First-principles data

formula & case & theory & remark & static dielectric constant in the c-plane, strain-clamped & static k value along c at fixed strain \\
\hline
cation-deficient wurtzite Zn₀.₆₇Mg₀.₃₃O with 2.08% of cation sites vacant to compensate Ge on 2.08% of cation sites & zero pressure, one Zn₃₀Mg₁₆GeO₄₈ SQS & DFT (r2SCAN) & not checked against measurements & 7.50 & 8.61 \\
wurtzite Zn₀.₆₇Mg₀.₃₃O with Na on 4.17% of the cation sites and compensating vacancies on 2.08% of the O sites & zero pressure, one Zn₃₀Mg₁₆Na₂O₄₇ SQS & hybrid DFT (HSE06) & not checked against measurements & 6.87 & 8.12 \\
Sc-doped wurtzite GaN with Sc on 50% of cation sites & (0001)-oriented film at 0% biaxial strain, single Ga₂₄Sc₂₄N₄₈ special quasirandom structure & DFT (LDA) & not checked against measurements & 11.50 & 16.61 \\
Lu-doped wurtzite Ga₀.₇₅Sc₀.₂₅N with Lu on 16.7% of cation sites & zero pressure, one Ga₂₈Sc₁₂Lu₈N₄₈ SQS & DFT (PBEsol) & not checked against measurements & 11.45 & 15.40 \\
Y-doped wurtzite Al₀.₈₃Sc₀.₁₇N with Y on 12.5% of cation sites & zero pressure, one Al₃₄Sc₈Y₆N₄₈ SQS & hybrid DFT (HSE06) & - & 9.41 & 12.68 \\
Y-doped wurtzite AlN with Y on 8.33% of cation sites & (0001)-oriented film at -1% biaxial strain, single Al₄₄Y₄N₄₈ special quasirandom structure & DFT (PBEsol) & not checked against measurements & 8.84 & 10.67 \\
Gd-doped wurtzite AlN with Gd on 41.7% of cation sites & zero pressure, one Al₂₈Gd₂₀N₄₈ SQS & DFT (r2SCAN) & - & 11.87 & 14.29 \\
Na/Al co-substituted wurtzite ZnO with cation-site fractions of 8.33% Na and 8.33% Al & zero pressure, one Zn₄₀Na₄Al₄O₄₈ SQS & DFT (LDA) & not checked against measurements & 9.11 & 9.97 \\
wurtzite AlN with Mg on 16.7% of the cation sites and Si on 16.7% of the cation sites & stress-free, one quasi-random Al32Mg8Si8N48 cell & hybrid DFT (HSE06) & - & 8.05 & 9.36 \\
Sr/Ge co-substituted wurtzite AlN with cation-site fractions of 8.33% Sr and 8.33% Ge & zero pressure, one Al₄₀Sr₄Ge₄N₄₈ SQS & DFT (PBEsol) & - & 9.33 & 11.79 \\
wurtzite GaN with Mg on 25% of the cation sites and Ge on 25% of the cation sites & stress-free, one quasi-random Ga24Mg12Ge12N48 cell & DFT (PBEsol) & not checked against measurements & 10.29 & 11.31 \\
Y-doped wurtzite Al₀.₆₇Sc₀.₃₃N with Y on 4.17% of cation sites & zero pressure, one Al₃₀Sc₁₆Y₂N₄₈ SQS & hybrid DFT (HSE06) & - & 9.53 & 13.42 \\
wurtzite AlN with Ca on 33.3% of the cation sites and V on 16.7% of the cation sites & stress-free, one quasi-random Al24Ca16V8N48 cell & r2SCAN+rVV10 & - & 13.70 & 13.98 \\
wurtzite Al0.67Sc0.33N with In on 2.08% of the cation sites & stress-free, one quasi-random Al31Sc16InN48 cell & DFT (r2SCAN) & - & 9.54 & 12.89 \\
wurtzite Zn0.67Mg0.33O with Y on 12.5% of the cation sites and compensating vacancies on 6.25% of the cation sites & stress-free, one quasi-random Zn23Mg16Y6O48 cell & DFT (PBEsol) & not checked against measurements & 8.68 & 12.26 \\
cation-deficient wurtzite ZnO with 2.08% of cation sites vacant to compensate Hf on 2.08% of cation sites & zero pressure, one Zn₄₆HfO₄₈ SQS & r2SCAN+rVV10 & not checked against measurements & 8.85 & 10.40 \\
Mg/Zr co-substituted wurtzite AlN with cation-site fractions of 8.33% Mg and 8.33% Zr & zero pressure, one Al₄₀Mg₄Zr₄N₄₈ SQS & DFT (r2SCAN) & - & 8.62 & 11.17 \\
Zn/Hf co-substituted wurtzite GaN with cation-site fractions of 8.33% Zn and 8.33% Hf & (0001)-oriented film at 0% biaxial strain, single Ga₄₀Zn₄Hf₄N₄₈ special quasirandom structure & r2SCAN+rVV10 & not checked against measurements & 10.12 & 12.41 \\
Ga-doped wurtzite Al₀.₆₇Sc₀.₃₃N with Ga on 16.7% of cation sites & (0001)-oriented film at 0% biaxial strain, single Al₂₄Sc₁₆Ga₈N₄₈ special quasirandom structure & DFT (r2SCAN) & not checked against measurements & 9.78 & 13.03 \\